Simulation summary

Q: What does r²SCAN give for Na2TaSBr5 (space group I4mm) (remark: doubtful)?
A: The average electron effective mass is 1.11 mₑ.

Task: estimate the GGA-PBEsol result for Au1 Cs2 I1 (space group R3m, rhombohedral).
Answer: average electron effective mass 0.39 mₑ

Task: estimate the r2SCAN+rVV10 result for MgSc2Se4 (space group R-3m).
Answer: average electron effective mass 2.23 mₑ

Task: estimate the HSE06 result for Al6NP5 (space group P3m1).
Answer: average electron effective mass 0.29 mₑ

Q: What does PBEsol+D3(BJ) give for As2 Ca4 Cl1 I1 (space group R-3m, rhombohedral)?
A: The average electron effective mass is 0.39 mₑ.

Task: estimate the LMBJ result for Ge1 Mg2 N4 Si1 (space group Pc, monoclinic).
Answer: average electron effective mass 0.36 mₑ

Task: estimate the AK13 result for S2 Se2 Te1 Zn5 (space group Imm2, orthorhombic).
Answer: average electron effective mass 0.24 mₑ

Q: What does WC give for Sr2AuP (space group Fm-3m)?
A: The average electron effective mass is 0.14 mₑ.

Q: What does GGA-PBEsol give for As2 Cd2 Ge1 P1 Sb1 Si1 (space group P1, triclinic) (remark: doubtful: the gap is so narrow that the bands may be inverted)?
A: The average electron effective mass is 0.03 mₑ.

Task: estimate the GGA-PBEsol result for Bi2 Br1 S4 Sc1 (space group C2/m, monoclinic) (remark: doubtful: it relaxed to a cell whose proportions differ from the given one's by over 8%).
Answer: average electron effective mass 0.22 mₑ

Task: estimate the r²SCAN result for Ca1 F6 K2 Mg1 (space group Fm-3m, cubic).
Answer: average electron effective mass 0.54 mₑ

Task: estimate the HSEsol+SOC result for Cd2 Hg1 Mg2 Te5 (space group R3m, rhombohedral).
Answer: average electron effective mass 0.09 mₑ

Q: What does r²SCAN give for ordered Sn0.125Si0.875C (space group R3m, rhombohedral)?
A: The average electron effective mass is 0.48 mₑ.

Task: estimate the vdW-DF-cx result for Ag1 O2 Sc1 (space group P63/mmc, hexagonal) (biaxially strained by +1% in the (0001) plane, cell otherwise fixed).
Answer: average electron effective mass 0.57 mₑ

Q: What does r2SCAN+rVV10 give for Cd1 Mg3 O2 S2 (space group C2, monoclinic)?
A: The average electron effective mass is 0.26 mₑ.

Q: What does vdW-DF2 give for O8 Sb2 Sr3 (space group R-3m, rhombohedral)?
A: The average electron effective mass is 0.36 mₑ.

Task: estimate the GGA-PBEsol result for MgCN2 (space group R-3m) (at 16 GPa).
Answer: average electron effective mass 0.95 mₑ

Q: What does r²SCAN give for Ag2 Cs1 Rb3 Te4 Tl2 (space group Pm, monoclinic)?
A: The average electron effective mass is 0.42 mₑ.

Task: estimate the LDA result for Al2 Ga1 N5 Sc2 (space group C2, monoclinic).
Answer: average electron effective mass 1.15 mₑ

Task: estimate the GGA-PBEsol result for Ag2 Al1 Ga1 S4 (space group I-4, tetragonal).
Answer: average electron effective mass 0.18 mₑ

Q: What does revTPSS give for TlSeS (space group P21/c)?
A: The average electron effective mass is 0.70 mₑ.

Task: estimate the TM result for S3 Se1 Te3 Y4 (space group C2, monoclinic).
Answer: average electron effective mass 0.41 mₑ

Q: What does optPBE-vdW give for Ge1 I6 Sr2 (space group R-3m, rhombohedral)?
A: The average electron effective mass is 0.42 mₑ.

Task: estimate the mBJ result for ScSnIO6 (space group P312).
Answer: average electron effective mass 1.03 mₑ